Calculated properties

Within a mean-field microkinetic model on rev-vdW-DF2 (worse than guessing on published processes), the thermal Co(Me-amd)2/O$_2$/CH$_3$OH ALD process for Co on Co(0001) (doses: 10 Pa for 2 s then 100 Pa for 10 s then 100 Pa for 10 s, with 5 s purges, Me-amd: N,N'-dimethylacetamidinate) (remark: this model missed its lab check; may miss an oxide, with no Hubbard U; the model has no sink for the precursor's carbon, so any that stays limits growth; saturation is unsure, as dense layers rebuild the surface; self-limited growth) is found to have a net Co gain per ALD cycle at a substrate temperature of 300 °C of 1.6 atoms/nm² and a net Co gain per ALD cycle at a substrate temperature of 400 °C of 1.7 atoms/nm².
CoSi deposited by thermal ALD on Co/Si-terminated CoSi(100), Co(iPr-amd)2 then SiH$_4$ (doses: 10 Pa for 2 s then 100 Pa for 10 s, with 5 s purges, iPr-amd: N,N'-diisopropylacetamidinate) was studied in a mean-field microkinetic model on optB88-vdW//rev-vdW-DF2 (worse than guessing on published processes) (remark: this model missed its lab check; growth from the precursor alone may be false; the precursor already loosens a ligand as it lands; the model has no sink for the precursor's carbon, so any that stays limits growth; unlimited, CVD-like growth from an endless supply of gas, off the film's composition, with solid Si3N4 favoured), where its net Co gain per ALD cycle at a substrate temperature of 400 °C equals 35 atoms/nm² and its net Si gain per ALD cycle at a substrate temperature of 400 °C equals 69 atoms/nm².